Calculated properties

gaseous Zn(tBu)2, name: bis(tert-butyl)zinc by ωB97M-V//ωB97X-D3(BJ) (remark: the ion is at best metastable) => Zn 4s contribution to the orbital occupied by the extra electron at the optimized anion geometry 32 %, C 2p contribution to the orbital occupied by the extra electron at the optimized anion geometry 15 %, C 2s contribution to the orbital occupied by the extra electron at the optimized anion geometry 6 %, weight of the relaxed anion's excess-electron orbital outside the span of the occupied free-atom shells 42 %, rms radius of the added electron's orbital at the anion equilibrium geometry 2.6 Å
gaseous ZnMe(OCH2CF3), name: methyl(2,2,2-trifluoroethoxo)zinc by ωB97M-V//ωB97X-D3(BJ) => Zn 4s contribution to the orbital occupied by the extra electron at the optimized anion geometry 44 %, C 2p contribution to the orbital occupied by the extra electron at the optimized anion geometry 12 %, C 2s contribution to the orbital occupied by the extra electron at the optimized anion geometry 5 %, O 2p contribution to the orbital occupied by the extra electron at the optimized anion geometry 5 %, weight of the relaxed anion's excess-electron orbital outside the span of the occupied free-atom shells 31 %, rms radius of the added electron's orbital at the anion equilibrium geometry 2.4 Å
gaseous ZnMe(OPh), name: methyl(phenoxo)zinc by ωB97M-V//ωB97X-D3(BJ) => Zn 4s contribution to the orbital occupied by the extra electron at the optimized anion geometry 48 %, C 2p contribution to the orbital occupied by the extra electron at the optimized anion geometry 14 %, C 2s contribution to the orbital occupied by the extra electron at the optimized anion geometry 5 %, weight of the relaxed anion's excess-electron orbital outside the span of the occupied free-atom shells 27 %, rms radius of the added electron's orbital at the anion equilibrium geometry 2.2 Å
gaseous ZnMe(NC4H8), name: methyl(pyrrolidino)zinc by ωB97M-V//ωB97X-D3(BJ) (remark: the ion is at best metastable) => Zn 4s contribution to the orbital occupied by the extra electron at the optimized anion geometry 40 %, C 2p contribution to the orbital occupied by the extra electron at the optimized anion geometry 9 %, C 2s contribution to the orbital occupied by the extra electron at the optimized anion geometry 5 %, weight of the relaxed anion's excess-electron orbital outside the span of the occupied free-atom shells 38 %, rms radius of the added electron's orbital at the anion equilibrium geometry 2.5 Å